compound & space group & theory & magnetic moment [μ_B/atom] \\
\hline
AlNi2Fe2 & R-3m & r2SCAN meta-GGA & 1.32 \\